First-principles data

[PBEsol] VRuIr6 [P4/mmm]: density of states within about 0.2 eV of the Fermi energy = 0.862 states/eV per atom, G_Hill = 237.7 GPa, Hill Young's modulus EH = 586.0 GPa, C11 = 712.1 GPa, C12 = 140.1 GPa, C13 = 244.8 GPa
[LDA] AlInSi2S6 [Cm]: computed E_gap = 0.97 eV
[r2SCAN+SOC] HfV2C2 [Immm]: density of states within about 0.2 eV of the Fermi energy = 0.334 states/eV per atom
[PBEsol] KBaSrO6I [R3]: ρ_calc = 4.473 g/cm3, mean NN distance = 2.109 Å, a-axis lattice constant = 6.024 Å, unit cell dimension c = 17.25 Å, mean distance between the potassium site and the 9 closest atoms = 2.967 Å